DFT results

vacant O site with 2 N occupying 2 adjacent O sites, near the amorphous SiO$_{2}$/amorphous InGaZnO$_{4}$ interface, 1.6 Å into the a-SiO$_{2}$ from interface 1 by HSE06 (remark: one site in one model; this method missed its lab check) => isotropic N-14 hyperfine coupling of the atom with the most spin (charge state +1) 22.8 MHz
an O vacancy with 2 N in place of 2 O beside it near the interface of amorphous HfO2 on amorphous InGa3Zn2O8, 0.7 Å into the amorphous InGa3Zn2O8 from interface 1 by HSE06 (remark: one site in one model; involves a charge at which two N have bonded as N2 or its anion; the defect moves or rebonds away from this site; this method missed its lab check) => isotropic N-14 hyperfine coupling of the atom with the most spin (charge state +5) 43.3 MHz
defect complex of an oxygen vacancy and an added nitrogen atom near the a-Al$_{2}$O$_{3}$/a-InGa$_{3}$Zn$_{2}$O$_{8}$ heterointerface, 0.8 Å into the a-InGa$_{3}$Zn$_{2}$O$_{8}$ from interface 2 by HSE06 (remark: one site in one model; the passivant doesn't stay bonded at the defect; this method missed its lab check) => isotropic N-14 hyperfine coupling of the atom with the most spin (charge state +4) 47.1 MHz
near-interface V_Ga-H defect in an Al$_{2}$O$_{3}$/GaN(0001) stack, depth 3.4 Å in the GaN, Ga-polar (0001) face against Al$_{2}$O$_{3}$, interface 1 by HSE06 (remark: one site in one model; the defect moves or rebonds away from this site; this method missed its lab check) => isotropic N-14 hyperfine coupling of the atom with the most spin (charge state +5) 91.3 MHz
vacant O site with 2 N occupying 2 adjacent O sites, near the amorphous HfO$_{2}$/amorphous In$_{2}$O$_{3}$ interface, 2.0 Å into the a-HfO$_{2}$ from interface 1 by HSE06 (remark: one site in one model; this method missed its lab check) => isotropic N-14 hyperfine coupling of the atom with the most spin (charge state +5) 14.7 MHz
substitutional N on an O site near the amorphous Al$_{2}$O$_{3}$/amorphous InGaZnO$_{4}$ interface, z = 0.4 Å into a-Al$_{2}$O$_{3}$ (z = 0 at interface 2), bonding neighbors: 2 Al, 2 In by HSE06 (remark: one site in one model; this method missed its lab check) => isotropic N-14 hyperfine coupling of the atom with the most spin (charge state +2) 26.9 MHz
near-interface V_Ga at Al$_{2}$SiO$_{5}$/GaN(0001), in GaN, 6.1 Å from interface 1 (GaN (0001), Ga face, against Al$_{2}$SiO$_{5}$), 4 N neighbours by HSE06 (remark: one site in one model; the defect moves or rebonds away from this site; this method missed its lab check) => isotropic N-14 hyperfine coupling of the atom with the most spin (charge state +4) 33.5 MHz
a Ga vacancy near the interface of pseudomorphic Al0.25Ga0.75N on GaN(0001), 1.0 Å into the Al0.25Ga0.75N from interface 2, the N face, (000-1), of GaN against Al0.25Ga0.75N, at a site bonded to 4 N by HSE06 (remark: one site in one model; the defect moves or rebonds away from this site; this method missed its lab check) => isotropic N-14 hyperfine coupling of the atom with the most spin (charge state +4) 30.7 MHz
near-interface V_Al, SiO$_{2}$ on the polar faces of Al$_{0.25}$Ga$_{0.75}$N, distance into Al$_{0.25}$Ga$_{0.75}$N from interface 1 of 3.1 Å, interface 1 being the metal-polar (0001) face of Al$_{0.25}$Ga$_{0.75}$N against SiO$_{2}$, neighbours 4 N by HSE06 (remark: one site in one model; this method missed its lab check) => isotropic N-14 hyperfine coupling of the atom with the most spin (charge state -1) 15.0 MHz
N on O's site with added H near the interface of amorphous HfO2 on amorphous In3GaZn2O8, 2.6 Å into the amorphous In3GaZn2O8 from interface 1 by HSE06 (remark: one site in one model; the passivant doesn't stay bonded at the defect; this method missed its lab check) => isotropic N-14 hyperfine coupling of the atom with the most spin (charge state +3) 39.6 MHz
O vacancy with 2 N in place of 2 O beside it near the interface of orthorhombic Hf0.5Zr0.5O2(100) on amorphous SiO2, 0.3 Å from interface 1, on the orthorhombic Hf$_{0.5}$Zr$_{0.5}$O$_{2}$ side by HSE06 (remark: one site in one model; the defect moves or rebonds away from this site; this method missed its lab check) => isotropic N-14 hyperfine coupling of the atom with the most spin (charge state +1) 28.4 MHz
a Ga vacancy near the interface of SiO2 on the polar faces of GaN, 3.9 Å into the GaN from interface 2, the N face, (000-1), of GaN against SiO2, at a site bonded to 4 N by HSE06 (remark: one site in one model; the defect moves or rebonds away from this site; this method missed its lab check) => isotropic N-14 hyperfine coupling of the atom with the most spin (charge state +4) 34.0 MHz